First-principles data

Mo3Al in Pm-3n, P interstitial, 1 bar P2 atmosphere, in the absence of compound formation | PBEsol on rescaled r²SCAN geometries (remark: not checked against measurements) | log10 of the solubility in P atoms per host atom (100 °C) -46.2 | log10 of the solubility in P atoms per host atom (400 °C) -27.6 | log10 of the solubility in P atoms per host atom (800 °C) -18.9